CuZn2Si (Pmm2) by r2SCAN meta-GGA => electronic density of states near the Fermi level (within about 0.2 eV) 0.291 states/eV per atom, Fermi-surface average of v_F 9.539 10⁵ m/s, free-carrier plasma energy averaged over all directions 8.243 eV
Hf2GaN (P63/mmc), +1.5% uniaxial strain along [1-100], other dimensions held by DFT (PBEsol) (remark: doubtful) => electronic density of states near the Fermi level (within about 0.2 eV) 0.300 states/eV per atom
IrTiSi (No. 189) by SCAN+rVV10 => electronic density of states near the Fermi level (within about 0.2 eV) 0.560 states/eV per atom
NiBaPF (No. 129) by WC => electronic density of states near the Fermi level (within about 0.2 eV) 0.425 states/eV per atom